Calculated properties

keatite (silicon dioxide) by HSE → a-axis length 7.498 Å, unit cell dimension c 9.092 Å; vs observed: a = 7.456, c = 8.604 Å (keatite, tetragonal)
MgZn2 (space group C2/c), (001) surface, 9.7 Å film by r²SCAN → average DOS within approximately ±0.2 eV of the Fermi level 0.270 states/eV per atom
tetragonal bismuth niobate (space group No. 88), neutral antisite Nb on the Bi sublattice, 24-atom supercell, referenced to the pure elements by SevenNet-l3i5 (machine-learned potential) → formation enthalpy -0.47 eV
TiPt4, (001) film, about 14 Å thick (on the ordered crystal's own axes), with Au for the outermost Pt by HISS+SOC → WF 5.38 eV